DFT-r2SCAN gives Sr2ZrNbO6 (space group P4/mmm) a formation energy per atom of -3.30 eV per atom. DFT-r2SCAN gives La₃Mg₃IrPd₂ intermetallic (space group P-62m, No. 189) a formation energy per atom of -0.64 eV per atom. DFT-r2SCAN predicts that Hf₃Ni₂AuZn₃ intermetallic (space group P-62m, No. 189) has a formation energy per atom of -0.46 eV per atom. DFT-r2SCAN gives MnFeIrGa intermetallic (space group F-43m, No. 216) a formation energy per atom of -0.30 eV per atom.